Q: What does r2SCAN on HSE06 geometries give for a germanium substitutional on zirconium neighboring a lanthanum substitutional on zirconium (Ge_Zr–La_Zr) in monoclinic O2Zr (charge 0, spin 1/2, about C1 symmetry, nucleus: O with 3 Zr at 2.13 to 2.18 Å and 1 O at 2.15 Å, with the most spin) (remark: a lower, rearranged state exists)?
A: The ¹⁷O NQCC is -7.51 MHz and the Voronoi spin population of the atom is 0.524 electrons.

Q: What does r2SCAN on HSE06 geometries give for a tungsten substitutional on hafnium neighboring an oxygen-site vacancy (W_Hf–V_O) in monoclinic HfO2 [P21/c] (charge -2, spin 1, on the O site with 3 Hf at a mean 2.08 Å, about C1 symmetry, nucleus: O with 3 Hf at 2.05 to 2.12 Å, 3.31 Å from the atom with the most spin) (remark: the ground state is unsure)?
A: The ¹⁷O NQCC is -0.41 MHz and the Voronoi spin population of the atom is 0.032 electrons.